DFT results

1. Ta2Mo(1 0 0) in #12, 12.0 Å thick film: HSE (remark: doubtful: it includes the strain energy of another functional's geometry) γ_surf 3.31 J/m^2
2. SrPdTe in #109: GGA-PBEsol formation enthalpy -1.12 eV per atom
3. BaPbHgO2Br2(0 1 0) in #8, 8.2 Å thick film: r²SCAN+rVV10 calculated smallest valence-to-conduction band gap at the same k-point 3.212 eV
4. TlNiGaF6(11-20) in #149, 5.2 Å thick film: HISS largest on-site spin moment 1.776 μ_B
5. Pd2AgTe4 in #227, Bi substituting for Ag, substituted fraction x = 1/8: PBEsol+SOC (remark: doubtful) substitution energy 0.51 eV
6. ordered In0.25Al0.75P0.75As0.25 in #25, neutral P on the As site, calculated in a cell of 64 atoms: GGA-PBEsol calculated largest Eg near the Fermi energy 1.298 eV, calculated E_LUMO − E_HOMO 1.298 eV
7. ordered In0.8Al0.2As in #82: GW (G₀W₀@r²SCAN) calculated largest Eg near the Fermi energy 0.713 eV, calculated E_LUMO − E_HOMO 0.713 eV
8. NbVSb4 in #8, W substituting for Nb, substituted fraction x = 1/6: optB88-vdW (remark: doubtful: it includes the strain energy of another functional's geometry) substitution energy 1.61 eV
9. ScSbTe3 in Pnma, (010) surface, 4.2 Å film: r²SCAN conduction band minimum below the vacuum level 4.38 eV
10. SrPtTeO6 in #149, neutral Xe interstitial defect, calculated in a cell of 27 atoms: rMS-RPBEl calculated largest Eg near the Fermi energy 2.028 eV, calculated E_LUMO − E_HOMO 2.028 eV
11. Cs2WO2F4(0 1 0) in #12, 9.2 Å thick film: HISS calculated electronic band gap 4.93 eV
12. CdHgZnS3(1 0 0) in #4, 6.0 Å thick film: r²SCAN+D3(BJ) conduction band minimum below the vacuum level 3.72 eV
13. VNi5 in #65: PET-OMat-S (machine-learned potential) (remark: without LO-TO splitting) highest phonon wavenumber at q = 0 (without LO–TO splitting) 284 cm-1
14. CoPd3Zr2Si4 in C222: GGA-PBEsol formation enthalpy -0.85 eV per atom
15. TaMn2Co3(0 1 0) in #65, 6.2 Å thick film: GGA-PBEsol work function φ 4.73 eV
16. Ti5Au2Al in #139: r²SCAN DOS near EF (about ±0.2 eV) 0.859 states/eV per atom
17. ZrNbCN in Pmm2, neutral Zr vacancy (next to 4 C and 2 N), 32-atom cell: GGA-PBEsol DOS near EF (about ±0.4 eV) 0.326 states/eV per atom
18. ordered Ba2Mg0.5Zn0.5Bi2 in #23: HSE enthalpy of mixing ΔH_mix from the Ibam end members Ba2MgBi2 and Ba2ZnBi2 3.748 meV atom⁻¹
19. BaSrGeO4 in #11, neutral vacant O site (site 3 of 3), calculated in a cell of 28 atoms: HSE mean outward NN displacement Δr around the defect -0.266 Å, displacement d_max of the most displaced host atom 0.335 Å
20. ordered Mg0.75Zn0.25Te in #8: GGA-PBEsol theoretical density 4.207 g/cm^3, nearest-neighbor distance averaged over all atoms 2.710 Å, length of lattice vector a 16.62 Å, b lattice parameter 4.476 Å, c 7.787 Å, angle β between the conventional lattice vectors a and c 117.8 °
21. SrCa2LaRu in #123, neutral vacant La site, 30-atom host supercell, chemical potentials taken from the elemental phases: r²SCAN E_form 2.29 eV
22. LuPt2Si2 in #129: r²SCAN+SOC DOS near EF (about ±0.4 eV) 0.424 states/eV per atom
23. ordered Ga0.2Al0.8P0.8As0.2(0 1 0) in #8, 7.8 Å thick film: WC+SOC calculated smallest valence-to-conduction band gap at the same k-point 1.449 eV
24. NaHg11S12 in #5: HSE calculated largest Eg near the Fermi energy 1.893 eV, calculated E_LUMO − E_HOMO 0.000 eV